PdBr2F [Immm]
functional: optB86b-vdW
ΔE<sub>f</sub>: -0.65 eV per atom

α-vanadia
functional: HSE06 hybrid DFT
theoretical band gap: 3.26 eV
measured: band gap 2.1 eV

rhombohedral Sr<sub>4</sub>Pt<sub>4</sub>SiP<sub>3</sub> [R3]
functional: r2SCAN meta-GGA
r2SCAN resistivity of a square wire of width 8 nm at room temperature: 235.0 uOhm cm

InPb [I41/amd]
functional: linear response in PBEsol
dimensionless e-ph coupling constant: 1.16

monoclinic Sr<sub>2</sub>GaNbO<sub>6</sub> [C2/m]
functional: r2SCAN+rVV10
effective hole mass m<sub>h</sub>* along the direction of largest mass: 5.13 m0
splitting between the top two valence bands at the VBM: 0.07 eV
minimum CB to CB+1 separation ΔE<sub>min</sub> around the CBM: 0.00 eV
minimum splitting between the top two valence bands near the VBM: 0.00 eV
abs(E<sub>c</sub>↑ − E<sub>c</sub>↓): 0.00 eV
abs(E<sub>v</sub>↑ − E<sub>v</sub>↓): 0.00 eV

LiCrO2 [P4/mmm]
functional: derived from harmonic phonons (r2SCAN+U, with PBE+U's Born charges)
harmonic C<sub>V</sub> per unit volume at 298 K from r2SCAN with a Hubbard U correction: 3.62 MJ/(m³·K)

trigonal Ga<sub>2</sub>Al<sub>3</sub>Ge<sub>4</sub> [P-3m1]
functional: r2SCAN meta-GGA
magnetic moment: 0.00 Bohr magnetons per atom

Cu2ZrBr6 [R-3]
functional: r2SCAN+rVV10
volume per atom: 26.8 Å3/atom

orthorhombic Lu<sub>2</sub>Ni<sub>2</sub>Al [Immm]
functional: r2SCAN meta-GGA
√⟨v_F²⟩: 4.89 10⁵ m/s

trigonal SrCa<sub>8</sub>P [P-3m1]
functional: r2SCAN meta-GGA
crystallographic density D<sub>x</sub>: 1.72 g/cm^3
decomposition energy (negative if stable): 43 meV/atom
cohesion energy: 2.48 eV per atom
Fermi-level density of states: 0.45 per eV per atom

hexagonal ThAl<sub>2</sub>C<sub>2</sub> [P6<sub>3</sub>/mmc]
functional: r2SCAN, from the optical spectrum
intraband plasma frequency: 3.28 eV

monoclinic nickel diphosphide
functional: GGA-PBEsol
magnetic moment: 0.00 Bohr magnetons per atom